Computed values

monoclinic SnTaZrTe$_6$ [Cm, No. 8]
functional: rVV10
density of states within about 0.2 eV of the Fermi level: 0.357 states/eV per atom
shear modulus (Hill average): 16.37 GPa
Young's modulus (Hill average): 41.28 GPa
Poisson's ratio (Hill average): 0.261

TiSiGe [Fdd2], +3% uniaxial strain along [100], other dimensions held
functional: r²SCAN
density of states within about 0.2 eV of the Fermi level: 0.335 states/eV per atom
uniaxial stress, positive in tension: 7.482 GPa